Calculated properties

V3CrFe2 [P4/mmm] was studied in DFT (r2SCAN), where its magnetisation equals 0.22 T and its spin polarisation at Fermi level equals 2 %. Within r2SCAN+rVV10, BrI2Sc2 [C2/m] is found to have an electrons per atom (filled shells, Sc 3d) of 1.8, a band centre from the valence band top (filled shells, Sc 3d) of -1.85 eV, an electrons per atom (filled shells, I 5p) of 5.3, a band centre from the valence band top (filled shells, I 5p) of -3.68 eV, an electrons per atom (filled shells, Br 4p) of 5.4 and a band centre from the valence band top (filled shells, Br 4p) of -5.05 eV. AlNb4Te4Se4 [F-43m] was studied in r2SCAN+rVV10, where its net spin moment (with spin-orbit coupling) equals 1.00 μB per formula unit. Within DFT (r2SCAN), BaInPdSi2 [I4mm] is found to have a nearest neighbours (Pd–Si) of 2.47 Å, a nearest neighbours (In–Si) of 2.80 Å and a nearest neighbours (Ba–In) of 3.43 Å. Within r2SCAN+rVV10 shifted to the HSE06 gap, In2Se3 [C2/m] is found to have a refractive index at 589 nm (at 51° from a) of 3.29, a refractive index at 589 nm (along b) of 3.36 and a refractive index at 589 nm (at 31° from c) of 3.52. Within r2SCAN shifted to the HSE06 gap, K2ScAlO4 [I-4] is found to have an onset of direct absorption at 1 per μm of 6.58 eV, a calculated onset above band gap of 1.12 eV, an onset of direct absorption at 10 per μm of 7.02 eV, a direct absorption at 589 nm of 0.00 per μm and an efficiency of an ideal solar cell 0.5 μm thick by direct absorption of 0.0 %. Within DFT (r2SCAN), Bi2O8TaY [Cmmm] is found to have an interband ε2 (0.5 eV) of 15, an interband ε2 (0.75 eV) of 5.8, an interband ε2 (1 eV) of 1.4, an interband ε2 (1.25 eV) of 0.39, an interband ε2 (1.5 eV) of 0.08 and an interband ε2 (2 eV) of 0.17. Within r2SCAN+rVV10, PaSe6Tl2U2 [C2/m] is found to have a field gradient Vzz (Tl) of -4.35 ×10²¹ V/m² and a field gradient's asymmetry (Tl) of 0.13.